DFT results

Within PBE, Hg₅Cd₂Se₂I₁₀ (Amm2) is found to have an atomic volume of 74.9 Å^3/atom.